| formula | symmetry | system | theory | remark | result | expt. |
|---|---|---|---|---|---|---|
| orthorhombic AgHgTeI | P212121, No. 19 | - | r2SCAN+rVV10 | - | formation energy from the elements -0.2 eV atom⁻¹ | - |
| tetragonal La8Mg3AgSi8 | P4/m, No. 83 | - | r²SCAN | - | modulus of rigidity 40 GPa; Young's modulus of elasticity 100 GPa | - |
| cubic Fe15Rh8B6(111) slab | Fm-3m, No. 225 | slab: large | RPBE | - | O adsorption energy (RPBE) -0.50 eV | - |
| ThPtSn | F-43m | (100) surface | r2SCAN+rVV10 | - | ionisation energy I at the semilocal level 4.34 eV; electron affinity χ from a semilocal functional 3.47 eV | - |
| hexagonal LaPd4B | P6/mmm, No. 191 | - | r²SCAN | - | crystal density 9.62 g/cc; formation energy with respect to competing phases -15 meV atom⁻¹; energy of cohesion 5.09 eV atom⁻¹; DOS at E_F 0.30 per eV per atom | - |
| orthorhombic K2Ag(HF2)I2 | C2221, No. 20 | - | r2SCAN+rVV10 | - | crystal density 4.15 g/cc; formation energy with respect to competing phases 29 meV atom⁻¹; energy of cohesion 3.20 eV atom⁻¹ | - |
| monoclinic K2PbSnI2Cl4 | P21/c, No. 14 | - | r2SCAN+rVV10 | - | formation energy from the elements -1.5 eV atom⁻¹ | - |
| monoclinic MgCdBe2Te4 | Pc, No. 7 | - | a search for surface states (r2SCAN) | may differ on a face or cut of like energy | calculated energy range of the band gap covered by surface states 0.17 eV; calculated extension of filled surface states into the gap from the valence band edge 0.00 eV; calculated extension of empty surface states into the gap from the conduction band edge 0.17 eV | - |
| tetragonal RbIn9As8Te2 | P-4m2, No. 115 | - | r2SCAN+rVV10 | - | crystal density 5.48 g/cc; formation energy with respect to competing phases 11 meV atom⁻¹; energy of cohesion 3.16 eV atom⁻¹ | - |
| Mn11AuSe12 | C2/m | - | r2SCANh | - | calculated band gap 0.1 eV | - |
| CoNiSb | F-43m | elements: metals | r²SCAN | - | formation energy E_f of the most favorable swap defect between two different elements 0.24 eV | - |
| triclinic Pd4Sb(201) slab | P-1, No. 2 | - | r²SCAN | - | WF 4.8 eV | - |
| ZnSi2N2 | Pbca | - | r²SCAN | - | modulus of rigidity 40 GPa; Young's modulus of elasticity 91 GPa | - |
| Sr2IrZn | R3m | - | r2SCAN+rVV10 | - | net magnetic moment μ 0.0 μB/atom | - |
| CuI | Cmcm | - | optB86b-vdW | - | crystal density 5.55 g/cc; formation energy with respect to competing phases 53 meV atom⁻¹ | CuI (marshite, F-43m): density 5.59 g/cm³ |
| tetragonal Ru3Pt2 | P4/nmm, No. 129 | - | r²SCAN | - | atomic volume 14 A^3/atom | - |
| hexagonal Zr5Mo2Ge2C6 | P63/mmc, No. 194 | - | LDA | - | calculated band gap 0.0 eV | - |
| hexagonal Au | P63/mmc, No. 194 | - | r2SCAN+rVV10 | - | formation energy from the elements 0.1 eV atom⁻¹ | - |
| monoclinic Cs2GaAlSe3S(10-1) slab | C2/c, No. 15 | - | r²SCAN | - | E_surf 0.3 J/m2 | - |
| rhombohedral BaMg2Cu9 | R-3m, No. 166 | - | r²SCAN | - | surface energy for the energetically favored orientation and termination 0.42 J/m2; WF of the most easily formed facet in its most stable termination 2.16 eV | - |
| orthorhombic Ac2HfSe5 | Pnma, No. 62 | - | HSE | - | calculated lowest direct bandgap 1.73 eV; calculated fundamental gap including spin–orbit effects 1.60 eV | - |
| cubic CsCuTeS3 | P213, No. 198 | - | r2SCAN+rVV10 | - | atomic volume 31 A^3/atom | - |
| monoclinic ScHf8TiN12(132) slab | C2/m, No. 12 | slab: large | learned potential, on a structure that it relaxed and DFT didn't | - | E_ads(H) from an ML potential on its own relaxed geometry without DFT relaxation -0.14 eV; E_ads(S) from an ML potential on its own relaxed geometry without DFT relaxation -1.28 eV; adsorption energy of H relative to that of S from a machine-learned potential, on a structure relaxed with that potential rather than DFT 1.14 eV | - |
| orthorhombic Cs3CaSn2Br9 | Pnma, No. 62 | H at an interstitial site (H_i) | the study of a defect (r2SCAN+rVV10, against HSE06's band edges) | - | defect formation energy of interstitial hydrogen in the +1 charge state for E_F at the top of the valence band 0.53 eV; ΔE_f of the defect at midgap under optimal growth conditions for its formation 1.56 eV | - |